First-principles data

compound  space group  functional  second-order elastic constant C$_{44}$ [GPa]  second-order elastic constant C$_{55}$ [GPa]  second-order elastic constant C$_{66}$ [GPa]
BiAlGeO5  Pbam  DFT (r2SCAN)  76.5  101  107